Simulation summary

an interstitial N2 molecule in amorphous InGaZnO4, mean over sites beside voids | HSE06 (relaxed in HSE06) + transition-state theory with r²SCAN prefactors (remark: a learned potential made the glass; not checked against measurements; a lower hop is often missed; one hop doesn't show how mobile it is) | log10 of the lowest-energy-barrier N₂ hop rate per second at 100 °C (charge 0) -10.4 | log10 of the lowest-energy-barrier N₂ hop rate per second at 250 °C (charge 0) -4.0 | log10 of the lowest-energy-barrier N₂ hop rate per second at 400 °C (charge 0) -0.4
F on O's site in amorphous In-Ga oxide (In:Ga = 2:1), mean over sites | HISS + transition-state theory with r²SCAN prefactors (remark: a learned potential made the glass; not checked against measurements; a lower hop is often missed; one hop doesn't show how mobile it is) | log10(rate/s⁻¹) of the lowest-barrier F hop to a new site, q = +1, T = 100 °C -6.4 | log10(rate/s⁻¹) of the lowest-barrier F hop to a new site, q = +1, T = 250 °C -0.7 | log10(rate/s⁻¹) of the lowest-barrier F hop to a new site, q = +1, T = 400 °C 2.4
interstitial oxygen in amorphous gallium zinc oxide (Ga:Zn = 1:1), site average | HISS + transition-state theory with r²SCAN prefactors (remark: a learned potential made the glass; not checked against measurements; a lower hop is often missed; leaves out hops that are too fast for the theory, which lowers the mean) | log10 of the excess O²⁻ hopping rate in s⁻¹ over the lowest barrier, charge state -2, at 100 °C -0.1 | log10 of the excess O²⁻ hopping rate in s⁻¹ over the lowest barrier, charge state -2, at 250 °C 3.7 | log10 of the excess O²⁻ hopping rate in s⁻¹ over the lowest barrier, charge state -2, at 400 °C 5.7
interstitial N₂ molecule in a-InGaZnO of composition In:Ga:Zn = 1:2:1, mean over sites next to voids | HSE06 (relaxed in HSE06) + transition-state theory with r²SCAN prefactors (remark: a learned potential made the glass; not checked against measurements; a lower hop is often missed; one hop doesn't show how mobile it is) | log10 of the lowest-energy-barrier N₂ hop rate per second at 100 °C (charge 0) -16.4 | log10 of the lowest-energy-barrier N₂ hop rate per second at 250 °C (charge 0) -8.2 | log10 of the lowest-energy-barrier N₂ hop rate per second at 400 °C (charge 0) -3.6